- PrIrTe in F-43m: r2SCAN+rVV10 energy of formation -0.91 eV per atom
- Cu6 Ni1 Sn2 in P3m1, No. 156: r²SCAN shear modulus 34 GPa, Young's modulus 96 GPa
- Ir2 Mn1 Ta1 in P4/mmm, No. 123: r²SCAN net moment 0.00 μB per atom
- F2 Pd1 in Pbcn, No. 60: HSE06 largest atomic moment 1.44 μB, magnetisation 0.00 T, lead of parallel spins over the best other order -71 meV per magnetic atom
- As4 B3 Ba2 Mg2 N3 Zn2 in P321, No. 150: HSE06 calculated band gap 1.52 eV
- W35C37 in P-6m2, (11-20) surface: r²SCAN surface energy 3.73 J/m²
- La2BiN in P4/nmm: r2SCAN+rVV10 energy of formation -1.52 eV per atom
- Ag8 Hf16 Si1 Te7 in P4mm, No. 99: r²SCAN energy of formation -0.42 eV per atom